Calculated properties

Within HSE06 on r2SCAN geometries, the 24 Zn atoms in amorphous InGaZnO4 (quenched structure 3, no defects) (remark: such values missed their lab check; a learned potential made the glass) is found to have a mean abs(C_Q) of Zn-67 over all sites of 22.5 MHz, a mean absolute ⁶⁷Zn quadrupolar coupling constant C_Q over the 14 sites coordinated by 4 O atoms of 20.3 MHz and a mean absolute ⁶⁷Zn quadrupolar coupling constant C_Q over the 9 sites coordinated by 5 O atoms of 22.5 MHz.